Computed values

compound; space group; case; method; electron affinity (EA) [eV]
kilchoanite (Ca3O7Si2); -; (100) facet, top layer a half layer of Ca, then O, from the bulk band edges; DFT (r2SCAN); 1.30
monoclinic Co3FeO16P4(010) surface; Pm; top layer 2 O, then CoFeP2O4, from the bulk band edges; hybrid DFT (HSE06); 6.90
monoclinic Ba4Cu2O7(100) surface; P2_1/c; top layer Ba2O2, then Cu2O3, from the bulk band edges; DFT (r2SCAN); 1.97
Ca3GeN3; R-3; (0001) surface, ending in 3 Ca over GeN3, from the bulk band edges; DFT (r2SCAN); 1.45